compound & theory & remark & TS Ir···C distance (bond cleavage) [angstrom] & d$_{TS}$(C-O), forming bond [angstrom] & modulus of the imaginary harmonic frequency of the transition structure on a rigid slab [cm^-1] & net Bader charge on the adsorbate in the activated complex [e] & ZPE correction to the forward barrier [eV] \\
\hline
the reaction Ir(Cp)* + O* → Ir* + cyclo[CH(O)CHCHCHCH]* on Ir(100) & rev-vdW-DF2 & the saddle is only one stage's, and another may be higher; DFT didn't follow the whole path; the saddle is mainly another motion than the bond's breaking & 2.15 & 1.43 & 62 & -0.39 & -0.02 \\